formula & case & method & remark & calculated smallest valence-to-conduction band gap at the same k-point [eV] \\
\hline
Bi2Se3 (bismuth(III) selenide) & two-dimensional crystal, bilayer, 180° twist, Se on top of Bi & PBE+D3(BJ) & - & 0.574 \\
InGaS2 & sheet, two layers, parallel, S over a hollow & HSE & - & 2.432 \\
PbBr2 & sheet, two layers, parallel, Br over Pb & LDA & - & 2.598 \\
InS & sheet, two layers, parallel, S over a hollow & HSE & - & 2.259 \\
GaTe (gallium telluride) & two-dimensional crystal & PBE0@PBE & - & 3.327 \\
PtO2 & sheet, two layers, parallel, O over a deeper O & HSE06@PBE & - & 3.550 \\
CdBr2 & sheet, two layers, turned 180°, Br over Br & PBE+D3(BJ) & - & 3.120 \\
ordered InTe0.5Se0.5 & two-dimensional crystal, bilayer, 0° twist, Se at the hollow site & HSE & - & 1.539 \\
CdCl2 & sheet & MS2 & - & 4.466 \\
InGaSeTe & two-dimensional crystal, bilayer, 180° twist, Se above a hollow site & HSE06@PBE & - & 1.643 \\
BiSbTe3 & two-dimensional crystal, bilayer, parallel stacking, Te over Te & PBE+D3 & - & 0.811 \\
ZrS2 (zirconium disulfide) & two-dimensional crystal & HSEsol & - & 2.539 \\
HfSSe & two-dimensional crystal, bilayer, 0° twist, S atop Hf & LDA & - & 1.349 \\
WSSe & two-dimensional crystal, bilayer, 180° twist, S on top of W & GGA-PBE & - & 1.176 \\
MoSSe & two-dimensional crystal, bilayer, 0° twist, S atop Se & HSEsol & - & 1.619 \\
WS2 (tungsten disulfide) & two-dimensional crystal & optB88-vdW & - & 1.823 \\
InSbTe3 & two-dimensional crystal, bilayer, 180° twist, Te above subsurface Te & PBE+D3 & doubtful: the gap is so narrow that the bands may be crossed or inverted & 0.582 \\
Bi2Te3 (bismuth telluride) & two-dimensional crystal, bilayer, 0° twist, Te over deeper-lying Te & r²SCAN+rVV10 & - & 0.883 \\
Bi2Te2S & two-dimensional crystal, bilayer, 180° twist, Te on top of S & HSE06@PBE & - & 1.110 \\
Tl2O (thallium(I) oxide) & two-dimensional crystal, bilayer, 180° twist, Tl on top of Tl & r²SCAN & - & 0.916 \\
MoSeTe & two-dimensional crystal, bilayer, 0° twist, Te atop Mo & HSE06@PBE & - & 1.326 \\
InSe (indium monoselenide) & two-dimensional crystal, bilayer, 180° twist, Se above a hollow site & PBE+D3 & - & 1.077 \\
BiSbS3 & sheet, two layers, parallel, S over Bi & PBE+D3(BJ) & - & 0.706 \\
GeSb2Te4 (GST124) & two-dimensional crystal & rev-vdW-DF2 & - & 0.557 \\